Computed values

crystal  space group  theory  result
Cr₂WSe₅  P3̄  r2SCAN+rVV10  energy above competing phases 36 meV/atom; states at Fermi level 0.13 per eV per atom
Sr₄Ca₄Ti₃Ge₅O₂₄  P1  r²SCAN  energy above competing phases 42 meV/atom
CaAlO2  P1  r²SCAN  energy above competing phases 67 meV/atom; states at Fermi level 0.06 per eV per atom
RuVO5  P2/c  r2SCAN+rVV10  energy above competing phases 10 meV/atom
NiCoScF7  P21/c  r2SCAN+U  energy above competing phases 19 meV/atom
Y₂GaP₃  Imm2  r2SCAN+rVV10  energy above competing phases 57 meV/atom; cohesive energy 5.10 eV/atom; states at Fermi level 0.09 per eV per atom
ZrCoNi₂P  Pmmn  r2SCAN+rVV10  energy above competing phases 37 meV/atom; cohesive energy 5.61 eV/atom; states at Fermi level 0.68 per eV per atom
Ca₂Cu₂Te₃  C2/m  r²SCAN  energy above competing phases 27 meV/atom; cohesive energy 3.79 eV/atom
Se₂Br  Pnma  r2SCAN+rVV10  energy above competing phases 17 meV/atom
Ni₂WO₅  Cc  r2SCAN+U  energy above competing phases 95 meV/atom
ordered Rb₀.₂₅K₀.₅Li₀.₂₅Ge₀.₅Si₀.₅  Pnma  r²SCAN  energy above competing phases 3 meV/atom; cohesive energy 2.89 eV/atom
MgIrAs₂Se₆  P2₁  r2SCAN+rVV10  energy above competing phases 81 meV/atom